PET-OMat-S (machine-learned potential) predicts that monoclinic ordered Si0.5Ge2.5N4 (Pm, no. 6) ((001)-plane biaxial strain: -3%) has a strain energy Es of 25.89 meV/atom and a direction-averaged in-plane stress σip (positive for tension) of -11.46 GPa.